Simulation summary

Ca$_2$Cu$_3$AgAl$_4$ [P$\bar{4}$m2, no. 115] was studied in DFT-r2SCAN, where its mean Bader charge (Ca) equals 1.38 e, its mean Bader charge (Cu) equals -1.77 e, its mean Bader charge (Ag) equals -1.45 e and its mean Bader charge (Al) equals 1.00 e.
Within DFT-r2SCAN, Sc$_2$TiP$_3$ [C2/m, no. 12] is found to have an interband ε2 (3 eV) of 13 and an interband ε2 (5 eV) of 9.1.
Within DFT-r2SCAN, AlPO4 [Cmcm] is found to have a mean electron effective mass of 0.46 electron masses.
Sc$_2$Ni$_3$CuSi$_4$ [P$\bar{4}$m2, no. 115] was studied in DFT-r2SCAN, where its elastic constant (C11) equals 244 GPa, its elastic constant (C12) equals 72.3 GPa, its elastic constant (C13) equals 136 GPa, its elastic constant (C33) equals 218 GPa, its elastic constant (C44) equals 76.0 GPa and its elastic constant (C66) equals 61.4 GPa.
Bi$_2$NiSnO$_6$ [P2$_1$/c, no. 14] was studied in r2SCAN+U, where its distance to the next valence band of its spin equals 0.00 eV.
Within DFT-r2SCAN, Na$_2$LiP [P6$_3$/mmc, no. 194] is found to have an energy above hull of 0.0 meV/atom, a cohesive energy of 2.36 eV/atom and a density of 1.74 g/cm³.
Within r2SCAN+U, CsPu(AsO4)2 [P-3] is found to have an electrons per atom (filled shells, Cs 5p) of 6.0, a band centre from the valence band top (filled shells, Cs 5p) of -5.40 eV, an electrons per atom (filled shells, Pu 6d) of 1.5, a band centre from the valence band top (filled shells, Pu 6d) of -3.55 eV, an electrons per atom (filled shells, Pu 5f) of 4.6 and a band centre from the valence band top (filled shells, Pu 5f) of -1.88 eV.
Within r2SCAN+SOC, ScNi$_4$Ag [F$\bar{4}$3m, no. 216] is found to have a spin magnetisation of 0.20 T.
Mg$_5$Cu$_6$Al [Immm, no. 71] was studied in DFT-r2SCAN, where its interband ε2 (3 eV) equals 5.6 and its interband ε2 (5 eV) equals 3.6.
Within DFT-r2SCAN, La2NiIr3Sn4 [P-4m2] is found to have a field gradient Vzz (La) of 7.01 ×10²¹ V/m², a field gradient's asymmetry (La) of 0.39, a quadrupole coupling size (La) of 34.9 MHz, a highest NQR line (La) of 7.37 MHz, a field gradient Vzz (Ni) of -5.21 ×10²¹ V/m² and a field gradient's asymmetry (Ni) of 0.00.
C$_{14}$H$_{14}$O$_7$Zn [P2$_1$, no. 4] was studied in r2SCAN+rVV10, where its formation energy equals -0.49 eV per atom.
La2AgPtO6 [C2/m] was studied in DFT-r2SCAN, where its nearest neighbours (Pt–O) equals 2.01 Å, its nearest neighbours (Ag–O) equals 2.16 Å and its nearest neighbours (La–O) equals 2.34 Å.
Ba$_4$FeTa$_{10}$O$_{30}$ [Imm2, no. 44] was studied in DFT-HSE06, where its sizes of the largest moments within atomic spheres (Fe) equals 3.53 μB.
Sc$_2$TiPd$_3$ [Cmmm, no. 65] was studied in DFT-r2SCAN, where its absorption of a small sphere in water (400 to 700 nm) equals 23 μm²/μm³ and its absorption of a small sphere in water (700 to 1350 nm) equals 6.2 μm²/μm³.
NpZn$_3$As$_3$ [R$\bar{3}$, no. 148] was studied in DFT-r2SCAN, where its volume equals 21.9 Å³ per atom.
Within r2SCAN shifted to the HSE06 gap, Ag$_3$OF [P2$_1$/c, no. 14] is found to have a refractive index at long wavelengths of 2.90, an electronic permittivity of 8.41, a refractive index at 589 nm of 3.24, a birefringence at long wavelengths of 0.469, a birefringence at 589 nm of 0.963 and an onset of direct absorption at 1 per μm of 1.16 eV.